{"formula": "GeO2", "sg": "I213, No. 199", "xc": "DFT-r2SCAN", "net magnetic moment μ [μB per atom]": 0.00}
{"formula": "LaRhAs", "sg": "P63/mmc, No. 194", "xc": "DFT-r2SCAN", "calculated electronic band gap [eV]": 0.00}